Computed values

With HSE06, we obtain for an oxygen divacancy in cubic Y2O3 (q = +1, S = 1/2, approximately C2 symmetry) a total spin population on the O atoms of 0.17 electrons and a total spin population on the Y atoms of 0.83 electrons.
Calculations on the Zn vacancy adjacent to Sn at the Zn position in ZnO (q = +1, S = 1/2, approximately C1 symmetry) with HSE06 yield a total spin population on the O atoms of 0.98 electrons, a total spin population on the Sn atoms of 0.00 electrons and a total spin population on the Zn atoms of 0.02 electrons.
Calculations on a vacancy of Ti in rutile TiO2 (P42/mnm) (charge -1, spin 1/2, about C1 symmetry) with HSE06 (remark: this charge is never the stable one; the state is in doubt) yield a total spin population on the O atoms of 1.00 electrons and a total spin population on the Ti atoms of 0.00 electrons.
With r²SCAN on HSE06 geometries, we obtain for the O vacancy in monoclinic ZrO2 (P21/c) (net charge -1, electron spin 1/2, host O site with 4 bonds to Zr averaging 2.21 Å, symmetry close to C1) a total spin population on the O atoms of 0.27 electrons and a total spin population on the Zr atoms of 0.73 electrons.
With PBEsol on HSE06 geometries, we obtain for the O vacancy in low quartz (SiO2) (q = -1, S = 1/2, approximately C1 symmetry) (remark: a lower, rearranged state exists) a total spin population on the O atoms of 0.34 electrons and a total spin population on the Si atoms of 0.66 electrons.
With r²SCAN on HSE06 geometries, we obtain for an interstitial O atom adjacent to a substitutional S atom in Si (q = +1, S = 1/2, approximately C1 symmetry) a total spin population on the O atoms of 0.00 electrons, a total spin population on the S atoms of 0.06 electrons and a total spin population on the Si atoms of 0.94 electrons.
Calculations on the Zr vacancy in zircon-type ZrSiO4 (net charge -3, electron spin 1/2, roughly Cs local symmetry) with DD-PBE0 on HSE06 geometries (remark: this charge is never the stable one; the state is in doubt) yield a total spin population on the O atoms of 1.01 electrons, a total spin population on the Si atoms of -0.01 electrons and a total spin population on the Zr atoms of -0.01 electrons.
Calculations on a strontium–oxygen divacancy in antiferrodistortive SrTiO3 (charge state +1, S = 1/2, at the O site coordinated by 4 Sr and 2 Ti at an average distance of 2.49 Å, approximately C1 symmetry) with HSE06 (remark: this charge is never the stable one; some of the distortion may be the host's own) yield a total spin population on the O atoms of 1.07 electrons, a total spin population on the Sr atoms of -0.01 electrons and a total spin population on the Ti atoms of -0.06 electrons.